{"compound": "In-Ga-Zn oxide (amorphous, 3:1:2 metal atomic ratio)", "system": "O atom (bonded to 2 In and 2 Zn; 2.71 Å from the defect) at an O vacancy holding one H (charge +1; as H on metal; the missing O was bonded to 2 In, 1 Ga and 1 Zn; nearest metals Zn at 1.8 Å, In at 2.0 Å, In at 2.1 Å, Ga at 2.8 Å and Ga at 3.5 Å)", "method": "r2SCAN", "remark": "such values missed their lab check; a learned potential made the glass", "quadrupole coupling C_Q of ¹⁷O [MHz]": 1.95, "field-gradient asymmetry η": 0.88}